compound  space group  case  observed  functional  remark  result
In2F  P-3m1  -  -  PBEsol  -  N(E) within ~0.2 eV of E_F 0.282 states/eV per atom; Fermi velocity averaged over the Fermi surface 10.31 10⁵ m/s; shear modulus (VRH average) 8.69 GPa; Young's modulus (Voigt–Reuss–Hill average) 24.51 GPa; single-crystal elastic constant C11 61.66 GPa; single-crystal elastic constant C12 43.38 GPa
TiCrCN  P4/mmm  -  -  LAK  not the ground state; doubtful: it includes the strain energy of another functional's geometry  enthalpy of formation -0.76 eV atom⁻¹
κ-Fe3AlC  Pm-3m  -0.75% uniaxial strain along [001]  -  PBE  -  N(E) within ~0.2 eV of E_F 1.021 states/eV per atom; DOS spin polarization near E_F -46.08 %; highest spin magnetic moment among all atomic sites 0.993 μB
MoWTe4  P-6m2  ε_biax = +3% in the (0001) plane  -  PBE0@PBE  -  calculated E_g (direct) 1.846 eV
SnCuO2  P4mm  -  -  WC  -  calculated VBM–CBM gap 0.00 eV
MgSiO3  Cm  -  MgSiO3 (α1): formation enthalpy -1548.9 kJ/mol (298 K)  r²SCAN  -  enthalpy of formation -2.75 eV atom⁻¹
BAs  P63/mmc  ε_biax = -1.5% in the (0001) plane  -  LDA  -  E_strain 12.63 meV/atom; average in-plane stress (σ_xx + σ_yy)/2 (tensile > 0) -7.849 GPa
HfGeO4  C2/m  -  -  PBEsol  doubtful  m_h* (harmonic average over directions) 2.248 m₀
MgPbO2  P4mm  on the lattice of MgSnO2  -  PBE+D3(BJ)  -  calculated VBM–CBM gap 1.73 eV
GeSi5N8  Pm  -1.2% biaxial strain in the (010) plane  -  HSE06@PBE  -  calculated VBM–CBM gap 5.41 eV
SnLiSb  Cmc21  with the lattice vectors of LiZnSb  -  PBE  -  N(E) within ~0.2 eV of E_F 0.299 states/eV per atom
AgBr  F-43m  +1.5% biaxial strain in the (001) plane  unstrained AgBr (Fm-3m): hole mass 1.71 m_e (single crystal, polaron mass; one of two values from band anisotropy, cyclotron resonance)  LDA  -  m_h* (harmonic average over directions) 0.505 m₀